DFT results

transition-state theory on ωB97M-V//r2SCAN+rVV10 predicts that MoCl5 adsorbed on OH-terminated monoclinic HfO2(-111) (2.3 terminal and 2.3 bridging OH nm⁻²) (surface cell area 1.31 nm²) (remark: not checked against measurements; includes a rearrangement of the surface) has an Arrhenius activation energy for molecular desorption (250 °C) of 3.29 eV, a base-10 logarithm of the rate constant for desorption of the intact molecule in s⁻¹ at 150 °C of -21.8, a base-10 logarithm of the rate constant for desorption of the intact molecule in s⁻¹ at 250 °C of -14.3, a base-10 logarithm of the rate constant for desorption of the intact molecule in s⁻¹ at 350 °C of -9.2 and a base-10 logarithm of the rate constant for desorption of the intact molecule in s⁻¹ at 450 °C of -5.5.